At the DFT (r2SCAN) level, TiPtAu₇ in Imm2 shows a DOS within ~0.4 eV of E_F of 0.614 states/eV per atom and a formation energy referenced to the I4/mmm phases of TiPt₈ and TiAu₈ of 15.69 meV per atom.